- clean Ir(111) surface, W atom (in F4W; bonded to 4 F, and to Ir of the surface) of the adsorbed product of the step WF5* → WF4* + F* (earlier: WF6 dissociates at its bond to F), 0.98 nm⁻² coverage: RPBE ΔSCF on r²SCAN+rVV10 geometries (remark: not checked against measurements; the product may have lower forms; less sure for a transition metal in a compound) core-level W 4f7/2 binding-energy shift (relative to W bonded to 6 F in gaseous WF6, after adding the adsorbate-free surface's work function) -5.79 eV